Computed values

Q: What does a mean-field microkinetic model on rev-vdW-DF2 (worse than guessing on published processes) give for two-step (AB) thermal ALD of Rh on single-crystal Rh(111), A = RhH(PF<sub>3</sub>)<sub>4</sub>, B = N<sub>2</sub>O (doses: 10 Pa for 2 s then 100 Pa for 10 s, with 5 s purges) (remark: this model missed its lab check; no growth of Rh, with solid RhO2 favoured; that may be false, as this functional puts deposition too far uphill; the precursor alone deposits more if its residues can form a compound)?
A: The net areal density of Rh atoms added per cycle at 300 °C is 0.023 atoms/nm² and the net areal density of Rh atoms added per cycle at 400 °C is 0.025 atoms/nm².